Simulation summary

N1 Ni8 (Fm-3m, No. 225), under uniaxial strain of +1.5% in the [001] direction, other dimensions fixed; PBEsol+DMFT; highest long-lived on-site d-electron moment in the paramagnetic (PM) phase 0.586 Bohr magnetons; max. d-shell μ_inst 1.062 Bohr magnetons; quasiparticle mass enhancement factor m*/mb 2.452